DFT results

Within DFT-PBEsol, Fe6Co [R-3m] is found to have a calculated bandgap of 0.00 eV.
Nb3V [Cmcm] was studied in DFT (LDA), where its N(E) within ~0.2 eV of E_F equals 1.470 states/eV per atom.
Hf2Rh4NiPd [Cmmm] was studied in PET-OMat-S (machine-learned potential), where its heat of formation equals -0.71 eV/atom.
Within PET-OMat-S (machine-learned potential), Ti2Fe2Rh2InAl [P-4m2] is found to have a lowest optical-branch frequency at the BZ center (negative for an imaginary mode) of 132.5 cm-1.
Within PET-OMat-S (machine-learned potential), a 2D sheet of GeBiSbSe4 is found to have a heat of formation of -0.27 eV/atom.
TiNi6Ga [P4/mmm] was studied in HSE12s, where its calculated bandgap equals 0.00 eV.
Within DFT-r2SCAN, Pt10PbSi [Pmmm] is found to have a N(E) within ~0.4 eV of E_F of 0.738 states/eV per atom, a G_VRH of 41.10 GPa, a VRH Young's modulus of 116.3 GPa, a ν_H of 0.415, a longitudinal sound velocity v_l (polycrystalline) of 3.829 km/s and an aggregate shear-wave velocity V_S of 1.459 km/s.
CdAuF5 [P-1] (-2.25% biaxial strain in the (001) plane) was studied in DFT-HSE06, where its first-shell Au bond distance (max.) equals 1.922 angstrom.
wolframite-type FeWO4 (+2.25% biaxial strain in the (001) plane, other dimensions held) was studied in PBEsol+DMFT, where its largest long-lived d-shell local moment in the paramagnetic state equals 3.820 μ_B and its maximum instantaneous local moment of a d shell equals 3.848 μ_B.
Co3Si [P63/mmc] was studied in PBEsol+DMFT, where its largest long-lived d-shell local moment in the paramagnetic state equals 0.270 μ_B, its maximum instantaneous local moment of a d shell equals 1.434 μ_B and its quasiparticle mass enhancement equals 1.538.
Within DFT-r2SCAN, MoNi4 [I4/m] (+1.5% uniaxial strain along [110]) is found to have a N(E) within ~0.2 eV of E_F of 0.964 states/eV per atom, a ΔE vs. the undeformed cell of 1.564 meV per atom and an applied uniaxial stress (σ > 0 for tension) of 3.219 GPa.
Within DFT-r2SCAN, Ba2RuN2 [I4/mmm] is found to have an average volume per atom of 22.7 Å³/atom.
Experiment gives LaFeO3 (orthorhombic perovskite, Pnma) a saturation moment per atom of 0.0088 μB (single crystal, in a saturating field, weak ferromagnetic moment of canted antiferromagnet, bulk). LaFeO3 [P4mm] was studied in MGGAC, where its total magnetic moment per atom equals 0.00 μB/atom.
Within B3PW91, Na2InBiI6 [R3] (+1% biaxial strain in the (0001) plane, other dimensions held) is found to have a calculated smallest valence-to-conduction band gap at the same k-point of 2.729 eV.
Mn6IrCo [P4/mmm] was studied in MACE-MPA-0 (machine-learned potential), where its heat of formation equals -0.12 eV/atom.
Within rVV10, C4H6S [C2/c] (remark: doubtful: two programs disagree under rVV10) is found to have an average volume per atom of 10.2 Å³/atom.